We ran PBEsol on monoclinic CaGa<sub>4</sub>O<sub>7</sub> [C2/c] and found that its direction-averaged optical dielectric constant is 3.424 and its isotropically averaged refractive index n(λ → ∞) is 1.850.
When rhombohedral ZnHfS<sub>3</sub> [R-3c] is calculated with PBEsol, the direction-averaged optical dielectric constant is 9.841 and the isotropically averaged refractive index n(λ → ∞) is 3.137.